Simulation summary

bare β-Si3N4(0001), surface Si atom (bonded to 3 N, and to O of the adsorbate; 0.2 Å below the adsorbate-free surface's top heavy atom; one of 2 alike) beside reacted H2O2 (split into 2 × OH (on Si)), coverage 0.67 per nm² by HSE06 ΔSCF on r2SCAN+rVV10 geometries (remark: its lab check passed, but had no case like this; the surface is metastable, as it has a lower form; other products may be lower) => Si 2p3/2 core ionization energy (relative to the vacuum level of the surface with no adsorbate, calibrated using one experimental peak) 106.83 eV, Si 2p3/2 binding energy shift relative to the substrate peak 0.01 eV